DFT results

At the r2SCAN+U level, FeCrF<sub>6</sub> (space group #148) shows a ΔH<sub>f</sub> of -2.84 eV atom⁻¹.
At the r2SCAN+U level, CsWCl<sub>5</sub> (space group #83) shows a ΔH<sub>f</sub> of -1.37 eV atom⁻¹.
According to PBE, Rb<sub>2</sub>OsO<sub>4</sub> (space group #12) has a ΔH<sub>f</sub> of -1.40 eV atom⁻¹.
According to r2SCAN+U, BaCeYb2O5 (space group Cmc21) has a ΔH<sub>f</sub> of -3.45 eV atom⁻¹.
At the r²SCAN level, TiPd<sub>2</sub> (space group #139) shows a ΔH<sub>f</sub> of -0.65 eV atom⁻¹.
According to r²SCAN, CoAlB (space group P4/nmm) has a ΔH<sub>f</sub> of -0.20 eV atom⁻¹.
According to r2SCAN+U, ZnMnO<sub>2</sub> (space group #8) has a ΔH<sub>f</sub> of -1.83 eV atom⁻¹.
According to rev-vdW-DF2, KAs<sub>4</sub>O<sub>6</sub>Br (space group #191) has a ΔH<sub>f</sub> of -1.39 eV atom⁻¹.
According to r²SCAN, ZnNi<sub>3</sub>Fe<sub>2</sub>O<sub>8</sub> (space group #8) has a ΔH<sub>f</sub> of -1.40 eV atom⁻¹.
At the r²SCAN level, Tl<sub>2</sub>Mn<sub>3</sub>Se<sub>4</sub> (space group #12) shows a ΔH<sub>f</sub> of -0.78 eV atom⁻¹.
According to r²SCAN, PbTi(AsO<sub>4</sub>)<sub>2</sub> (space group #12) has a ΔH<sub>f</sub> of -1.87 eV atom⁻¹.
According to PBE, Zn<sub>3</sub>Be<sub>2</sub>O<sub>5</sub> (space group #4) has a ΔH<sub>f</sub> of -1.91 eV atom⁻¹.
According to r2SCAN+rVV10, NaLiGeS<sub>3</sub> (space group #144) has a ΔH<sub>f</sub> of -0.97 eV atom⁻¹.
According to r²SCAN, Ti2MnRh (space group Fm-3m) has a ΔH<sub>f</sub> of -0.53 eV atom⁻¹.
According to r2SCAN+rVV10, RbMnH3 (space group P63/mmc) has a ΔH<sub>f</sub> of -0.18 eV atom⁻¹.
At the HSEsol level, AgGaSiS<sub>4</sub> (space group #23) shows a ΔH<sub>f</sub> of -0.62 eV atom⁻¹.
At the r²SCAN level, Heusler Co<sub>2</sub>NbGa shows a ΔH<sub>f</sub> of -0.34 eV atom⁻¹.
At the r2SCAN+rVV10 level, AgHgSBr (space group #144) shows a ΔH<sub>f</sub> of -0.30 eV atom⁻¹.
According to r2SCAN+U, PbCoF<sub>6</sub> (space group #148) has a ΔH<sub>f</sub> of -2.21 eV atom⁻¹.
According to r²SCAN, Ba<sub>2</sub>Mg<sub>17</sub> (space group #166) has a ΔH<sub>f</sub> of -0.07 eV atom⁻¹.
According to r²SCAN, Ni<sub>2</sub>TiIrO<sub>6</sub> (space group #146) has a ΔH<sub>f</sub> of -1.68 eV atom⁻¹.
According to PBE, dicobalt arsenide (Co<sub>2</sub>As) (space group #189) has a ΔH<sub>f</sub> of -0.10 eV atom⁻¹. As measured, Co2As (phase not stated) has a formation enthalpy of -13.5 kcal/mol (298 K).
According to r²SCAN, Cs<sub>3</sub>H<sub>2</sub>PO<sub>3</sub>(HPO<sub>3</sub>) (space group #8) has a ΔH<sub>f</sub> of -1.88 eV atom⁻¹.
According to r²SCAN, WBeB<sub>2</sub> (space group #63) has a ΔH<sub>f</sub> of -0.11 eV atom⁻¹.
According to r2SCAN+rVV10, rubidium thorium fluoride (Rb2ThF6) (space group #189) has a ΔH<sub>f</sub> of -3.92 eV atom⁻¹.
At the HSEsol level, rocksalt thallium chloride shows a ΔH<sub>f</sub> of -1.01 eV atom⁻¹. In the lab, TlCl (Pm-3m) shows a formation enthalpy of -204.9 kJ/mol (298 K).
At the r²SCAN level, Ca<sub>2</sub>Fe<sub>2</sub>RuO<sub>8</sub> (space group #5) shows a ΔH<sub>f</sub> of -2.00 eV atom⁻¹.
At the r2SCAN+U level, Cr<sub>2</sub>RhO<sub>4</sub> (space group #227) shows a ΔH<sub>f</sub> of -1.75 eV atom⁻¹.
At the r²SCAN level, vacancy-ordered double perovskite rubidium hexachloroplatinate shows a ΔH<sub>f</sub> of -1.49 eV atom⁻¹. Experimentally, it has a formation enthalpy of -1245.6 kJ/mol (298 K).
At the r²SCAN level, strontium chromium ruthenium oxide (Sr2CrRuO6) (space group #186) shows a ΔH<sub>f</sub> of -2.40 eV atom⁻¹.
According to PBE, YAu<sub>2</sub>Be<sub>2</sub> (space group #139) (spin-unpolarized) has a ΔH<sub>f</sub> of -0.45 eV atom⁻¹.
At the r2SCAN+U+rVV10 level, Fe<sub>3</sub>(HPO<sub>4</sub>)(H<sub>2</sub>PO<sub>4</sub>)(OH)<sub>6</sub> (space group #8) shows a ΔH<sub>f</sub> of -1.59 eV atom⁻¹.